formula & symmetry & case & method & remark & result \\
\hline
trigonal ZnCaSrF$_6$ & P$\bar{3}$1c & at 300 K & r²SCAN & - & lattice thermal conductivity 2.2 W/(m K); isotopically pure lattice thermal conductivity 2.2 W/(m K); lattice thermal conductivity in 100 nm grains 1.9 W/(m K); lattice thermal diffusivity 0.92 mm²/s; isochoric heat capacity 2.37 MJ/(m³ K); heat capacity weighted anharmonic linewidth percent of frequency 4.3 \\
BaGe4O9 & P321 & at 300 K & r²SCAN & - & lattice thermal conductivity 3.5 W/(m K); isotopically pure lattice thermal conductivity 3.5 W/(m K); lattice thermal conductivity in 100 nm grains 2.7 W/(m K); lattice thermal diffusivity 1.6 mm²/s; isochoric heat capacity 2.23 MJ/(m³ K); heat capacity weighted anharmonic linewidth percent of frequency 1.3 \\
rhombohedral ordered Ga$_{0.5}$Al$_{0.5}$F$_3$ & R$\bar{3}$ & at 600 K & r²SCAN & - & lattice thermal conductivity (a) 5.3 W/(m K); lattice thermal conductivity (b) 5.3 W/(m K); lattice thermal conductivity (c) 7.2 W/(m K) \\
K2Sn2Si2O7 & P-3m1 & at 300 K & r²SCAN & - & lattice thermal conductivity (a) 4.7 W/(m K); lattice thermal conductivity (b) 4.7 W/(m K); lattice thermal conductivity (c) 1.9 W/(m K) \\
Mn2Ge3O8 & C2/m & at 300 K & r2SCAN+U & - & lattice thermal conductivity 11 W/(m K); isotopically pure lattice thermal conductivity 11 W/(m K); lattice thermal conductivity in 100 nm grains 6.7 W/(m K); lattice thermal diffusivity 3.9 mm²/s; isochoric heat capacity 2.82 MJ/(m³ K); heat capacity weighted anharmonic linewidth percent of frequency 1.7 \\
monoclinic CuNi$_2$P$_2$O$_8$ & P2$_1$/c & at 600 K & r2SCAN+U & - & lattice thermal conductivity (a) 4.5 W/(m K); lattice thermal conductivity (b) 4.5 W/(m K); lattice thermal conductivity (c) 4.5 W/(m K) \\
rhombohedral CrMn$_3$S$_6$ & R$\bar{3}$ & at 300 K & r²SCAN & metallic, and in good metals electrons carry most of the heat; the lattice part leaves out scattering by electrons, so may be too high & lattice thermal conductivity (a) 2.5 W/(m K); lattice thermal conductivity (b) 2.5 W/(m K); lattice thermal conductivity (c) 2.3 W/(m K) \\
orthorhombic calcium magnesium dioxide (CaMgO$_2$) & Pmmn & at 300 K & r²SCAN & - & lattice thermal conductivity 6.1 W/(m K); isotopically pure lattice thermal conductivity 6.1 W/(m K); lattice thermal conductivity in 100 nm grains 4.4 W/(m K); lattice thermal diffusivity 2.1 mm²/s; isochoric heat capacity 2.87 MJ/(m³ K); heat capacity weighted anharmonic linewidth percent of frequency 5.7 \\
sibirskite (CaBO$_3$H) & - & at 300 K & r²SCAN & - & lattice thermal conductivity 5.4 W/(m K); isotopically pure lattice thermal conductivity 5.5 W/(m K); lattice thermal conductivity in 100 nm grains 4.2 W/(m K); lattice thermal diffusivity 2.4 mm²/s; isochoric heat capacity 2.22 MJ/(m³ K); heat capacity weighted anharmonic linewidth percent of frequency 2.0 \\
CdSnSbAs & I212121 & at 600 K & r2SCAN+rVV10 & - & lattice thermal conductivity (a) 2.0 W/(m K); lattice thermal conductivity (b) 2.1 W/(m K); lattice thermal conductivity (c) 1.9 W/(m K) \\
monoclinic TiMnSm$_2$O$_6$ & P2$_1$/c & at 300 K & r2SCAN+U & - & lattice thermal conductivity 3.8 W/(m K); isotopically pure lattice thermal conductivity 3.9 W/(m K); lattice thermal conductivity in 100 nm grains 2.6 W/(m K); lattice thermal diffusivity 1.4 mm²/s; isochoric heat capacity 2.74 MJ/(m³ K); heat capacity weighted anharmonic linewidth percent of frequency 3.2 \\
rhombohedral AlIn$_2$FeO$_6$ & R3 & at 300 K & r2SCAN+U & - & lattice thermal conductivity 11 W/(m K); isotopically pure lattice thermal conductivity 11 W/(m K); lattice thermal conductivity in 100 nm grains 5.5 W/(m K); lattice thermal diffusivity 3.8 mm²/s; isochoric heat capacity 2.90 MJ/(m³ K); heat capacity weighted anharmonic linewidth percent of frequency 1.8 \\
monoclinic trihafnium tetranitride (Hf$_3$N$_4$) & C2/m & at 600 K & r²SCAN & - & lattice thermal conductivity (a) 4.8 W/(m K); lattice thermal conductivity (b) 8.0 W/(m K); lattice thermal conductivity (c) 5.4 W/(m K) \\
rhombohedral Co$_3$NiO$_8$ & R$\bar{3}$m & at 600 K & r2SCAN+U+rVV10 & - & lattice thermal conductivity 59 W/(m K); isotopically pure lattice thermal conductivity 60 W/(m K); lattice thermal conductivity in 100 nm grains 36 W/(m K); lattice thermal diffusivity 16 mm²/s; isochoric heat capacity 3.75 MJ/(m³ K); heat capacity weighted anharmonic linewidth percent of frequency 0.62 \\
hexagonal SnKSb & P6$_3$mc & at 300 K & r2SCAN+rVV10 & - & lattice thermal conductivity 2.4 W/(m K); isotopically pure lattice thermal conductivity 2.4 W/(m K); lattice thermal conductivity in 100 nm grains 1.5 W/(m K); lattice thermal diffusivity 2.1 mm²/s; isochoric heat capacity 1.12 MJ/(m³ K); heat capacity weighted anharmonic linewidth percent of frequency 2.2 \\
orthorhombic Ga$_2$BaSe$_2$S$_2$ & Cccm & at 300 K & r2SCAN+rVV10 & - & lattice thermal conductivity 3.4 W/(m K); isotopically pure lattice thermal conductivity 3.4 W/(m K); lattice thermal conductivity in 100 nm grains 2.3 W/(m K); lattice thermal diffusivity 2.4 mm²/s; isochoric heat capacity 1.42 MJ/(m³ K); heat capacity weighted anharmonic linewidth percent of frequency 1.8 \\
triclinic ordered TiGe$_{0.125}$Si$_{0.875}$ & P$\bar{1}$ & at 600 K & r²SCAN & metallic, and in good metals electrons carry most of the heat; the lattice part leaves out scattering by electrons, so may be too high & lattice thermal conductivity (a) 7.8 W/(m K); lattice thermal conductivity (b) 7.5 W/(m K); lattice thermal conductivity (c) 8.1 W/(m K) \\
BaMn3(P2O7)2 & P21/c & at 300 K & r2SCAN+U & - & lattice thermal conductivity 2.2 W/(m K); isotopically pure lattice thermal conductivity 2.2 W/(m K); lattice thermal conductivity in 100 nm grains 1.7 W/(m K); lattice thermal diffusivity 0.99 mm²/s; isochoric heat capacity 2.19 MJ/(m³ K); heat capacity weighted anharmonic linewidth percent of frequency 2.2 \\
Li2ThP2 & P-3m1 & at 300 K & r²SCAN & - & lattice thermal conductivity 7.5 W/(m K); isotopically pure lattice thermal conductivity 7.5 W/(m K); lattice thermal conductivity in 100 nm grains 4.1 W/(m K); lattice thermal diffusivity 4.2 mm²/s; isochoric heat capacity 1.76 MJ/(m³ K); heat capacity weighted anharmonic linewidth percent of frequency 1.7 \\
monoclinic Pt$_4$BaAs$_6$ & C2/c & at 600 K & r²SCAN & - & lattice thermal conductivity (a) 4.4 W/(m K); lattice thermal conductivity (b) 4.7 W/(m K); lattice thermal conductivity (c) 4.0 W/(m K) \\
trigonal IrZnAgF$_6$ & P$\bar{3}$1c & at 300 K & r²SCAN & - & lattice thermal conductivity (a) 1.9 W/(m K); lattice thermal conductivity (b) 1.9 W/(m K); lattice thermal conductivity (c) 0.86 W/(m K) \\
triclinic chromium phosphorus tetrasulfide (CrPS$_4$) & P$\bar{1}$ & at 600 K & r2SCAN+rVV10 & - & lattice thermal conductivity (a) 8.7 W/(m K); lattice thermal conductivity (b) 0.73 W/(m K); lattice thermal conductivity (c) 0.91 W/(m K) \\
SrZrGe2O7 & C2 & at 600 K & r²SCAN & - & lattice thermal conductivity 1.6 W/(m K); isotopically pure lattice thermal conductivity 1.6 W/(m K); lattice thermal conductivity in 100 nm grains 1.5 W/(m K); lattice thermal diffusivity 0.59 mm²/s; isochoric heat capacity 2.72 MJ/(m³ K); heat capacity weighted anharmonic linewidth percent of frequency 7.2 \\
tetragonal CdCu$_2$SiS$_4$ & I$\bar{4}$2m & at 300 K & r²SCAN & - & lattice thermal conductivity 4.3 W/(m K); isotopically pure lattice thermal conductivity 4.4 W/(m K); lattice thermal conductivity in 100 nm grains 2.0 W/(m K); lattice thermal diffusivity 2.2 mm²/s; isochoric heat capacity 1.92 MJ/(m³ K); heat capacity weighted anharmonic linewidth percent of frequency 3.4 \\